We ran r2SCAN+U on cubic Mn2Rh2O7 (space group #227) and found that its density of states at the Fermi level is 0.46 per eV per atom. We ran r²SCAN on rhombohedral Cu4PbP10 (space group #160) and found that its energy offset between the first and second valence bands is 0.03 eV. We ran r²SCAN on tetragonal TiVAu (space group #129) and found that its smallest vanadium–vanadium separation d_min is 2.66 Å and its nearest-neighbour Ti–Au distance is 2.73 Å. We ran HSE on PbAlIO6 (space group P312) and found that its calculated band gap E_g is 3.35 eV.